{"compound": "bond scission of adsorbed CH₃NHCH that gives CH₃NHC* and H* on rhodium (111)", "method": "RPBE//rev-vdW-DF2", "barrier height from the adsorbed reactant to the transition state [eV]": 0.49}
{"compound": "the reaction cyclo[CH(SiCl3)CHCHCHCH]* → cyclo[CH(SiCl2)CHCHCHCH]* + Cl* on Si-terminated Mo3Si(110)", "method": "RPBE//rev-vdW-DF2", "remark": "DFT didn't follow the whole path; the reactant is unbound in this method, so this means little", "barrier height from the adsorbed reactant to the transition state [eV]": 0.56}
{"compound": "the reaction CH3CHC* → CH2CHC* + H* on N-terminated ε-TaN(10-11)", "method": "RPBE//rev-vdW-DF2", "barrier height from the adsorbed reactant to the transition state [eV]": 0.90}
{"compound": "the reaction Nb(N(CH3)2)2* → Nb(CH3NCH2)(N(CH3)2)* + H* on Si-terminated NbSi2(10-12)", "method": "rev-vdW-DF2", "remark": "this method missed its lab check", "barrier height from the adsorbed reactant to the transition state [eV]": 1.17}
{"compound": "step c-[CH₂CH₂CH₂CHCH₂CH₂CHCH](ad) → cod(ad) + H(ad) on the (0001) facet of Ru", "system": "cod: 1,5-cyclooctadiene", "method": "optB88-vdW//rev-vdW-DF2", "remark": "the same calculation in rev-vdW-DF2 missed its lab check", "barrier height from the adsorbed reactant to the transition state [eV]": 0.60}
{"compound": "SiH₂N(CH₃)₂* → N(CH₃)₂* + SiH₂* on Ni/Si-terminated NiSi(111)", "method": "optB88-vdW//rev-vdW-DF2", "remark": "the same calculation in rev-vdW-DF2 missed its lab check", "barrier height from the adsorbed reactant to the transition state [eV]": 0.64}
{"compound": "the reaction SiH3* → SiH2* + H* on Si-terminated CoSi2(111)", "method": "rev-vdW-DF2", "remark": "this method missed its lab check", "barrier height from the adsorbed reactant to the transition state [eV]": 0.27}
{"compound": "bond scission of adsorbed CH₂CC that gives CHCC* and H* on nickel (111)", "method": "rev-vdW-DF2", "remark": "this method missed its lab check", "barrier height from the adsorbed reactant to the transition state [eV]": 0.93}
{"compound": "bond scission of adsorbed HCOO that gives CO₂* and H* on copper (111)", "method": "RPBE//rev-vdW-DF2", "barrier height from the adsorbed reactant to the transition state [eV]": 0.97}
{"compound": "reaction Al(CH3CH(CH3)O)(N(CH3)2)* → Al(CH3CH(CH3)O)* + N(CH3)2* on Al-terminated γ-TiAl(110)", "method": "rev-vdW-DF2", "remark": "this method missed its lab check", "barrier height from the adsorbed reactant to the transition state [eV]": 1.08}
{"compound": "splitting of surface-bound CHNH into surface-bound CNH and one hydrogen adatom on the molybdenum/silicon-terminated (110) face of tetragonal MoSi₂", "method": "optB88-vdW//rev-vdW-DF2", "remark": "the same calculation in rev-vdW-DF2 missed its lab check; a much lower path may exist", "barrier height from the adsorbed reactant to the transition state [eV]": 1.59}
{"compound": "decomposition SiI₂* → SiI* + I* over MnP-structured RhSi (011), Si termination, axes b < a < c", "method": "RPBE//rev-vdW-DF2", "barrier height from the adsorbed reactant to the transition state [eV]": 0.17, "TS energy vs. gas-phase reactant [eV]": -1.77}